1. amorphous SiO2 with 4.1 OH per nm², band of the bend of OH bonded to Si (mixed with the motion of the slab's own bonds; the 3rd highest in wavenumber of 3 such; one mode per cell) at the reacting site before the step O-H* + SiMe3(OEt) → O-SiMe2(OEt)* + CH4, 1.5 nm² cell: r2SCAN+rVV10 (remark: one small patch, and a learned potential made the glass; less sure, as it couples to atoms that were held) weight of the assigned motion in the band 69 %